Simulation summary

[HSE06] a Ge dangling bond (backed by three Si) near the interface of SiO2 on relaxed Si0.75Ge0.25(001), 0.5 Å into the Si0.75Ge0.25 from interface 2, total charge 0, reaction: Ge• + H2O → Ge-OH + H (remark: one path at one site in one model; the released atom ends up bonded, not free; not checked against measurements): energy of the initial state relative to the neutral dangling bond alone and H2O in the gas = -0.11 eV, energy of the transition state relative to the neutral dangling bond alone and H2O in the gas = 1.81 eV